Calculated properties

According to DFT (r2SCAN), an O atom (bonded to 3 In and 1 Ga; 2.73 Å from the defect) at an O vacancy (charge 0; the missing O was bonded to 3 In and 1 Ga; nearest metals Ga at 1.5 Å, In at 1.8 Å, In at 2.3 Å, In at 2.8 Å and In at 3.8 Å) in amorphous In-Ga-Zn-O (In:Ga:Zn = 4:1:1) (remark: such values missed their lab check; a learned potential made the glass; the sign means little, as η is near 1) has a NQCC C_Q for ¹⁷O of 3.05 MHz and an asymmetry parameter η of the electric field gradient tensor of 0.99.

At the DD-PBE0 on HSE06 geometries level, Mg replacing Sn (MgSn) in cassiterite (tin dioxide) (charge -1, spin 1/2, about Cs symmetry, nucleus: Sn with 6 O at 2.02 to 2.09 Å, 4.78 Å from the atom with the most spin, mean of 2 alike) (remark: the isotropic part lacks core polarization) shows an isotropic ¹¹⁹Sn hyperfine coupling constant A_iso of 15.9 MHz and an axial component b of the tin-119 hyperfine tensor (A∥ = A_iso + 2b) of -1.17 MHz.

According to r2SCAN ΔSCF on HSE06 geometries, an added F atom (bonded to 2 Hf at 2.06 to 2.26 Å with an angle of 119°; 2.7 Å into the amorphous HfO2 from the interface) at an O vacancy with added 2 F (charge +2; 0.9 Å into the amorphous HfO2 from the interface) in a stack of a-HfO₂/a-InGaZnO₄ stack (remark: atoms' shifts narrowly missed their lab check; one small model of the interface; includes a wider rearrangement of the stack; atoms move off their sites) has a F 1s core level to amorphous InGaZnO₄ VBM energy separation (calibrated to one measured peak) of 683.12 eV.

According to CCSD(T)//ωB97X-D3(BJ), the gas-phase dissociative electron attachment e⁻ + CH2FCH=CH2 → allyl + F⁻ (parent molecule: 3-fluoropropene, allyl: allyl radical) (remark: not checked against measurements) has a thermochemical reaction threshold ΔE(0 K) of 0.80 eV.